Computed values

With AM05, we obtain for the (10-11) surface of alpha-quartz GeO2 (P3121) (10.3 Å film) an ionization potential of 7.30 eV.

Calculations on a (11-20)-oriented surface of RhCoPt2 (No. 166) (thickness t = 8.1 Å) with DFT-PBEsol yield a work function Φ of 5.05 eV.

Calculations on Al substituting for Ni in BaNi2As2O8 (R-3) (1 in 8) with DFT-r2SCAN yield a lattice parameter a of 4.939 Å, a cell length c of 23.86 Å, an avg. dopant–NN distance (6 neighbors) of 1.914 Å and a relative variation of the volume per atom of 0.249 %.

Calculations on a neutral vacant Ga site in La2Ir3Ga (No. 166) (24 atoms per supercell) with DFT-HSE06 yield an electronic density of states near the Fermi level (within about 0.4 eV) of 0.434 states/eV per atom.